Calculated properties

| formula | space group | theory | remark | computed bandgap [eV] |
|---|---|---|---|---|
| tetragonal TmCu4Al8 | #139 | DFT-r2SCAN | 4f levels left out | 0.00 |
| monoclinic Ag4MnSb2S6 | #14 | DFT-HSE06 | - | 2.10 |